r²SCAN run on YIr2Si2 [I4/mmm] finished: C11 = 337 GPa, C12 = 146 GPa, C13 = 104 GPa, C33 = 312 GPa, C44 = 109 GPa, C66 = 156 GPa
r²SCAN run on BaNpO4(OH)·H2O [P-1] finished: C44 = 23.6 GPa, C55 = 31.9 GPa, C66 = 18.6 GPa, C14 = -1.7 GPa, C15 = 14.4 GPa, C16 = 10.9 GPa